Simulation summary

Si(110) slab with H atoms on the remaining surface sites, band of the Ge-H stretch of GeH bonded to Ge and two Si (one mode per cell) at the reacting site after the step SiH2Cl2(g) → SiHCl2* + H* (at two bonded surface atoms (bare Ge and bare Ge)), cell area 1.3 nm²; r²SCAN+rVV10 (remark: the product may have lower forms); harmonic wavenumber: 2072 cm-1; anharmonic wavenumber (Morse estimate): 1992 cm-1; harmonic wavenumber with D in place of H: 1475 cm-1
near-interface V_O, amorphous HfO2 on 1L WSe2, layer: amorphous HfO2, distance from interface 2: 6.3 Å, bonded atoms: 3 Hf; HSE06+D3(BJ) (remark: one site in one model; a metastable level; the glass itself may hold the carrier; this method missed its lab check; includes rebonding); vertical level above valence band of monolayer WSe2 (charge 0 to +1): 0.27 eV; relaxation energy after the vertical transition (charge 0 to +1): 1.07 eV; mass-weighted displacement ΔQ between the charge states (+1/0): 15.1 amu^½ Å
amorphous Al2O3 with 7.2 OH per nm², reaction O-H* + AlMe2(OiPr) → O-AlMe2* + iPrOH (AlMe2(OiPr) = isopropoxodimethylaluminium) at a full inhibitor layer of (dimethylamino)trimethylsilane (bound by SiMe3(NMe2) + H* → SiC3H9* + C2H7N; 2.7 per nm²), less one molecule per cell,, 1.11 nm² cell; ωB97M-V//r²SCAN+rVV10 (remark: not checked against measurements; one patch of a glass that a learned potential made; the slab has a lower form); transition-state energy (relative to the separated reactants): -2.37 eV; activation barrier (from the adsorbed state): 0.06 eV; shift of the transition-state energy by the inhibitor (inhibited less uninhibited surface, each at its best site): -0.04 eV; reaction energy (from the separated reactants to the adsorbed products): -2.44 eV; reaction energy (from the separated reactants to the separated products): -1.66 eV
(Ca, O)-codoped Al0.67Sc0.33N in the layered hexagonal structure (buckling fixed at zero, 4.17% cation and 4.17% anion substitution, respectively), zero pressure, one Al30Sc16Ca2N46O2 SQS; r²SCAN+rVV10 (remark: not checked against measurements); lattice constant a: 3.447 Å; lattice constant c: 4.338 Å
amorphous indium-gallium oxide (3:1 In:Ga), Ga atom (neighbours O at 1.81, 1.85 and 1.86 Å; H at 1.64 Å; nearest metal In at 3.07 Å; 1.63 Å from the defect) at an O vacancy holding one H (charge -1; as H on metal; the missing O was bonded to 3 In and 1 Ga; nearest metals Ga at 1.6 Å, In at 2.3 Å, In at 2.6 Å, In at 3.0 Å and In at 3.6 Å); r2SCAN meta-GGA (remark: not checked against measurements; a learned potential made the glass; it may ionize in a larger cell; metals trap two of the electrons, and in HSE06 such forms are almost never as stable as charge +1; without the cell's charged background, about 0.2 eV higher per unit of positive charge; with the core hole its sign may differ); initial-state Ga 1s binding-energy shift (relative to its element's mean in the defect-free film): 0.27 eV; initial-state Ga 1s binding-energy shift (relative to the same atom without the defect): 0.23 eV
adsorbate-free Rh(111), reaction MoCl5 → MoCl4* + Cl* (dissociative adsorption), 0.99 nm² surface cell; transition-state theory on rev-vdW-DF2//r²SCAN+rVV10 (remark: r2SCAN+rVV10 missed its lab check on barriers; its electronic state is in doubt; r2SCAN+rVV10's magnetism here may be an artefact); log10 of the rate constant of crossing the barrier in s⁻¹ (from the adsorbed state, 100 °C): 10.7; log10 of the rate constant of crossing the barrier in s⁻¹ (from the adsorbed state, 200 °C): 11.1; log10 of the rate constant of crossing the barrier in s⁻¹ (from the adsorbed state, 300 °C): 11.4; log10 of the rate constant of crossing the barrier in s⁻¹ (from the adsorbed state, 400 °C): 11.6
gas-phase dissociative ionization e⁻ + ZrCl3(NEtMe) → ZrCl3⁺ + NEtMe + 2 e⁻; ωB97M-V//ωB97X-D3(BJ) (remark: not checked against measurements); thermochemical threshold energy at 0 K: 11.72 eV
dissociation step *SiH2CH3 → *CH3 + *SiH2 on the (111) facet of Cu; r²SCAN+rVV10//rev-vdW-DF2 (remark: the same calculation in rev-vdW-DF2 missed its lab check); activation barrier from the adsorbed reactant: 1.33 eV
amorphous InGaZnO4, H atom (neighbours Zn at 1.69 Å (which has 4 O), Ga at 2.18 Å (4 O); nearest O at 2.23 and 2.27 Å) at interstitial H (charge 0; as H on metal; nearest metals Zn at 1.7 Å, Ga at 2.2 Å, Zn at 2.8 Å, Ga at 2.8 Å and Ga at 3.0 Å); HSE06 on r²SCAN geometries (remark: a learned potential made the glass; this form is never the stable one in HSE06); net s spin on the atom (in its PAW sphere): 0.229 electrons
ferroelectric LiNbO3 (#161), In-for-Nb substitution (InNb), under the most favourable growth conditions for the dopant, Δμ_In = -2.98 eV and Δμ_Nb = -7.72 eV relative to the elemental phases; r²SCAN with HSE06 band edges (remark: not checked against measurements); formation energy with Fermi level at valence band top (charge +3): 0.51 eV; formation energy with Fermi level at valence band top (charge +2): 1.55 eV; formation energy with Fermi level at valence band top (charge +1): 2.79 eV; formation energy with Fermi level at valence band top (charge 0): 4.14 eV; formation energy with Fermi level at valence band top (charge -2): 6.44 eV; formation energy with Fermi level in mid gap: 1.41 eV
O vacancy near the interface in HfO2/SiO2/Si(001), interface 4 between the lower (001) face of Si and amorphous SiO2, 0.9 Å into the SiO2, 2 Si nearest neighbours; r2SCAN meta-GGA (remark: one site in one model; one charge is only metastable; the same calculation in HSE06 missed its lab check); transition level above valence band of Si (+1/0): -1.11 eV
Si dangling bond (three O back bonds) near the SiO2/Si(001) interface (model 2), 2.6 Å from interface 1 on the amorphous SiO2 side; TASK (remark: one site in one model; one charge is only metastable; its depth differs with its charge; the same calculation in HSE06 missed its lab check); transition level above valence band of Si (+1/0): -0.53 eV
amorphous indium-gallium oxide (2:1 In:Ga), O atom (bonded to 3 In and 1 Ga; 2.76 Å from the defect) at interstitial H (charge +1; as a hydroxyl; nearest metals In at 2.5 Å, In at 2.6 Å, Ga at 2.6 Å, In at 2.6 Å and In at 2.7 Å); r2SCAN meta-GGA (remark: such values missed their lab check; a learned potential made the glass); quadrupole coupling C_Q of ¹⁷O: 2.04 MHz; field-gradient asymmetry η: 0.60
Ni(CO) → Ni + CO (gas phase); ωB97M-V//ωB97X-D3(BJ) (remark: not checked against measurements; unsure, as CCSD(T) disagrees; the double hybrid and the other functionals disagree); bond dissociation energy at 0 K: 1.29 eV
single interstitial W atom in a-W2N, relaxation started from the biggest holes in the network, averaged over sites; PBEsol on r²SCAN geometries (remark: not checked against measurements; a learned potential made the glass; the glass settled further at some sites); solution energy (against bulk W): 0.27 eV
amorphous indium gallium zinc oxide with an atomic ratio of In:Ga:Zn = 1:1:2, Zn atom (neighbours O at 1.94, 1.98 and 2.12 Å; H at 1.66 Å; nearest metal Zn at 2.89 Å; 1.66 Å from the defect) at an O vacancy holding one H (charge +1; as H on metal; the missing O was bonded to 1 Ga and 2 Zn; nearest metals Zn at 1.7 Å, Zn at 1.8 Å, Ga at 2.6 Å, Zn at 3.1 Å and Ga at 3.2 Å); LAK ΔSCF on r²SCAN geometries (remark: not checked against measurements; a learned potential made the glass; without the cell's charged background, about 0.2 eV higher per unit of positive charge); core-level Zn 2p binding-energy shift (relative to its element's mean in the defect-free film): 0.17 eV